First-principles data

| Crystal | Symmetry | Functional | Result |
|---|---|---|---|
| Ca6Zn3Ga5 | Pmm2 | r²SCAN+rVV10 | formation energy -0.4 eV/atom |
| WMoO6 | R3 | r²SCAN+rVV10 | magnetic moment 0.0 μB/atom |